When a (100) slab of Pd5InP (space group P4/mmm, no. 123) (top layer half a layer of Pd2In, then Pd3P) is calculated with DFT (r2SCAN), the shift of the outer Pd atoms toward the vacuum, relative to the slab midplane is -0.17 Å and the shift of the outer In atoms toward the vacuum, relative to the slab midplane is -0.07 Å. We ran DFT (r2SCAN) on a (110) slab of L12 TiPd3 (space group Pm-3m, no. 221) (top layer half a layer of Pd, then TiPd) and found that its shift of the outer Pd atoms toward the vacuum, relative to the slab midplane is -0.11 Å. When a (102) slab of GdBi2O4Cl (space group P4/mmm, no. 123) (top layer O, then O and Bi, from the bulk band edges) is calculated with hybrid DFT (HSE06), the ionization energy is 6.4 eV. When a configurationally random alloy of Y2Mo0.75Ti1.25O7 (space group I41/a, no. 88) is calculated with hybrid DFT (HSE06), the theoretical bandgap energy is 1.6 eV. We ran r2SCAN+rVV10 on a (021) slab of Ag3SbTe4 (space group C2/m, no. 12) (top layer Te, then Ag3SbTe2) and found that its shift of the outer Te atoms toward the vacuum, relative to the slab midplane is -0.40 Å. When the (102) surface of SrPtIn6 (space group P4/mmm) (ending in In over In and In) is calculated with DFT (r2SCAN), the shift of the outer In atoms toward the vacuum, relative to the slab midplane is -0.33 Å. When a (101) slab of Y5SbTe5 (space group C2/m, no. 12) (top layer Y5SbTe5, then Y5SbTe5) is calculated with r2SCAN+rVV10, the vacuum work function is 3.5 eV. When a (101) slab of ZrNi2Al5 (space group I4/mmm, no. 139) (top layer Al, then Ni) is calculated with DFT (r2SCAN), the vacuum work function is 4.5 eV.